Simulation summary

rev-vdW-DF2 predicts that In2PI (P-6m2) (at 1 GPa) has a lattice parameter a of 4.165 Å, a lattice constant c of 18.85 Å, a crystallographic density Dx of 4.544 g/cm^3, a mean nearest-neighbor separation of 2.803 Å, a shortest I–X distance (X in the first shell) of 3.119 Å and a largest I–ligand distance in the first coordination shell of 3.119 Å.

r²SCAN predicts that Ti2CaBaO6 (Pmm2) (+4.5% uniaxial strain along [010]) has a lattice parameter a of 3.879 Å, a lattice constant b of 8.154 Å, a lattice constant c of 3.957 Å, a crystallographic density Dx of 4.897 g/cm^3, a mean nearest-neighbor separation of 2.059 Å and a shortest O–X distance (X in the first shell) of 1.838 Å.

PBEsol gives potassium orthostannate (K4SnO4) (P-1) (-1.5% biaxial strain in the (001) plane) a lattice parameter a of 6.390 Å, a lattice constant b of 6.392 Å, a lattice constant c of 9.896 Å, a crystallographic density Dx of 3.186 g/cm^3, a mean nearest-neighbor separation of 2.276 Å and a shortest Sn–X distance (X in the first shell) of 1.968 Å. Experimentally, unstrained K4SnO4 (P-1) has a density of 3.12 g/cm³.

PBE gives NbVTl6O8 (Amm2) (-0.8% biaxial strain in the (001) plane) a lattice parameter a of 11.04 Å, a lattice constant b of 8.376 Å, a lattice constant c of 7.509 Å, a crystallographic density Dx of 7.168 g/cm^3, a mean nearest-neighbor separation of 2.090 Å and a shortest Tl–X distance (X in the first shell) of 2.488 Å.

LDA predicts that Bi (I41/amd) has a lattice parameter a of 6.202 Å, a lattice constant c of 3.297 Å, a crystallographic density Dx of 10.95 g/cm^3 and a mean nearest-neighbor separation of 3.209 Å. In the lab, Bi (native bismuth, R-3m) shows a density of 9.8 g/cm³.

PBEsol gives ZrHf3O8 (P-42m) a lattice parameter a of 5.035 Å, a lattice constant c of 5.156 Å, a crystallographic density Dx of 9.587 g/cm^3, a mean nearest-neighbor separation of 2.050 Å, a shortest Hf–X distance (X in the first shell) of 2.039 Å and a largest Hf–ligand distance in the first coordination shell of 2.054 Å.

PBE gives Mg3N2O8 (P21/c) (-2% uniaxial strain along [001]) a lattice parameter a of 4.665 Å, a lattice constant b of 8.465 Å, a lattice constant c of 8.420 Å, a crystallographic density Dx of 2.711 g/cm^3, a mean nearest-neighbor separation of 1.530 Å and a shortest Mg–X distance (X in the first shell) of 1.993 Å.

PBE gives zirconium titanate (ZrTiO4) (Cmmm) (-1% biaxial strain in the (001) plane) a lattice parameter a of 6.641 Å, a lattice constant b of 6.711 Å, a lattice constant c of 3.154 Å, a crystallographic density Dx of 4.797 g/cm^3, a mean nearest-neighbor separation of 1.997 Å and a shortest Ti–X distance (X in the first shell) of 1.957 Å. Experiment gives unstrained ZrTiO4 (orthorhombic, Pbcn) a density of 5.15 g/cm³ (theoretical density from unit cell).

PBEsol predicts that a sheet of Al6Se5S has a lattice parameter a of 6.393 Å, a mean nearest-neighbor separation of 2.406 Å, a geometric thickness (center to center of the outermost atoms) of 4.979 Å, a shortest S–X distance (X in the first shell) of 2.327 Å and a largest S–ligand distance in the first coordination shell of 2.327 Å.

PBE+D3(BJ) gives Mo2S2SeTe (P3m1) a lattice parameter a of 3.261 Å, a lattice constant c of 12.63 Å, a crystallographic density Dx of 6.603 g/cm^3 and a mean nearest-neighbor separation of 2.500 Å.

PBE+D3(BJ) gives PtTaS4 (P2/m) a lattice parameter a of 5.484 Å, a lattice constant b of 3.499 Å, a lattice constant c of 5.977 Å, a crystallographic density Dx of 7.302 g/cm^3, a mean nearest-neighbor separation of 2.428 Å and a β (conventional cell) of 90.50 °.

PBEsol gives Bi2Sn2Ni3 (C2/m) a lattice parameter a of 12.40 Å, a lattice constant b of 4.085 Å, a lattice constant c of 5.452 Å, a crystallographic density Dx of 10.42 g/cm^3, a mean nearest-neighbor separation of 2.626 Å and a β (conventional cell) of 106.5 °.

PBE predicts that SnGeSi6 (P1) has a lattice parameter a of 3.986 Å, a lattice constant b of 6.909 Å, a lattice constant c of 6.925 Å, a crystallographic density Dx of 3.321 g/cm^3 and a mean nearest-neighbor separation of 2.401 Å.

PBE gives AuBe5-type ZrNi5 (F-43m) a lattice parameter a of 6.704 Å, a crystallographic density Dx of 8.482 g/cm^3, a mean nearest-neighbor separation of 2.494 Å, a shortest Ni–X distance (X in the first shell) of 2.351 Å and a largest Ni–ligand distance in the first coordination shell of 2.903 Å. In experiments on it, a = 6.702 Å (C15b).

PBE predicts that AlGa3O6 (R3) has a lattice parameter a of 4.996 Å, a lattice constant c of 13.49 Å, a crystallographic density Dx of 5.674 g/cm^3 and a mean nearest-neighbor separation of 1.925 Å.

PBE gives delafossite CuInO2 (R-3m) (-2% uniaxial strain along [0001]) a lattice parameter a of 3.388 Å, a lattice constant c of 17.17 Å, a crystallographic density Dx of 6.139 g/cm^3, a mean nearest-neighbor separation of 1.927 Å, a shortest Cu–X distance (X in the first shell) of 1.832 Å and a largest Cu–ligand distance in the first coordination shell of 1.832 Å. When unstrained CuInO2 (delafossite, R-3m) is measured, a = 3.292, c = 17.388 Å.